Computed values

Q: What does HISS give for the point defect $\mathrm{Ge_{As}}$ in Sc$_{8}$CAs$_{3}$S$_{3}$ (space group R$\bar{3}$m) (substitution level 1/6)?
A: The density of electronic states g(E) within roughly 0.4 eV on either side of the Fermi level is 0.396 states/eV per atom.

Q: What does HSE06 give for Al$_{8}$C$_{3}$N$_{4}$ (space group R$\bar{3}$m)?
A: The density of electronic states g(E) within roughly 0.4 eV on either side of the Fermi level is 0.070 states/eV per atom.